Calculated properties

r2SCAN+rVV10 gives La4AuPTe2 (space group #10) a bulk resistivity times mean free path along the axis where the product is largest of 39.5 ×10⁻¹⁶ Ω m².
r²SCAN gives Ti3NbSn2N2 (space group #156) a bulk resistivity times mean free path along the axis where the product is largest of 29.7 ×10⁻¹⁶ Ω m².
r²SCAN gives NaRh2(P2O7)2 (space group #2) a bulk resistivity times mean free path along the axis where the product is largest of 177 ×10⁻¹⁶ Ω m² and a spin polarization of the current of -100 %.
r²SCAN predicts that BaZn2 (space group C2/c) has a bulk resistivity times mean free path along the axis where the product is largest of 26.3 ×10⁻¹⁶ Ω m².
r²SCAN predicts that SrPtGe (space group #187) has a bulk resistivity times mean free path along the axis where the product is largest of 22.0 ×10⁻¹⁶ Ω m².
r²SCAN gives Y4GeAs2 (space group I-42d) a bulk resistivity times mean free path along the axis where the product is largest of 38.4 ×10⁻¹⁶ Ω m² and a spin polarization of the current of 84 %.
r²SCAN predicts that Li3AmAs2 (space group P-3m1) has a bulk resistivity times mean free path along the axis where the product is largest of 89.7 ×10⁻¹⁶ Ω m².
r²SCAN gives Ba2Au6InGe (space group C2/m) a bulk resistivity times mean free path along the axis where the product is largest of 38.8 ×10⁻¹⁶ Ω m².
r²SCAN predicts that MoPt6Cu (space group #123) has a bulk resistivity times mean free path along the axis where the product is largest of 27.1 ×10⁻¹⁶ Ω m².
r²SCAN predicts that AuGaAl (space group #131) has a bulk resistivity times mean free path along the axis where the product is largest of 11.3 ×10⁻¹⁶ Ω m².
r²SCAN gives Y2ScZrP4 (space group P2/m) a bulk resistivity times mean free path along the axis where the product is largest of 23.9 ×10⁻¹⁶ Ω m².
r²SCAN gives Ir7Sn4B3 (space group #176) a bulk resistivity times mean free path along the axis where the product is largest of 34.8 ×10⁻¹⁶ Ω m².
r²SCAN gives ScZr2Rh9 (space group #123) a bulk resistivity times mean free path along the axis where the product is largest of 8.63 ×10⁻¹⁶ Ω m².
r²SCAN gives Zr5Au4In (space group P4/mmm) a bulk resistivity times mean free path along the axis where the product is largest of 16.4 ×10⁻¹⁶ Ω m² and a spin polarization of the current of 1 %.
r²SCAN gives Ni7AlSb2P2 (space group #139) a bulk resistivity times mean free path along the axis where the product is largest of 52.8 ×10⁻¹⁶ Ω m².
r²SCAN gives HfCuGa (space group #186) a bulk resistivity times mean free path along the axis where the product is largest of 58.2 ×10⁻¹⁶ Ω m².
r2SCAN+U gives BiMn2OsO8 (space group #65) a bulk resistivity times mean free path along the axis where the product is largest of 57.0 ×10⁻¹⁶ Ω m².
r²SCAN predicts that La2FeIr4P3 (space group P-4m2) has a bulk resistivity times mean free path along the axis where the product is largest of 98.8 ×10⁻¹⁶ Ω m².
r²SCAN gives AcInIO6 (space group #149) a bulk resistivity times mean free path along the axis where the product is largest of 488 ×10⁻¹⁶ Ω m² and a spin polarization of the current of -68 %.
r²SCAN gives ScMgZn2 (space group #63) a bulk resistivity times mean free path along the axis where the product is largest of 18.4 ×10⁻¹⁶ Ω m².
r²SCAN predicts that SrCoRuAs2 (space group #119) has a bulk resistivity times mean free path along the axis where the product is largest of 38.7 ×10⁻¹⁶ Ω m².
r²SCAN predicts that Sc2Cu2Zn15 (space group R-3m) has a bulk resistivity times mean free path along the axis where the product is largest of 18.3 ×10⁻¹⁶ Ω m².
r²SCAN predicts that La2IrPt (space group P-3m1) has a bulk resistivity times mean free path along the axis where the product is largest of 20.7 ×10⁻¹⁶ Ω m².
r²SCAN predicts that BaAu2GaSn (space group #129) has a bulk resistivity times mean free path along the axis where the product is largest of 27.5 ×10⁻¹⁶ Ω m².